With r2SCAN+U, at the ground state's structure, we obtain for LaAlI₆ [P1̄, #2] an estimated depth of the Ce³⁺ 5d level below the conduction band edge of 0.60 eV.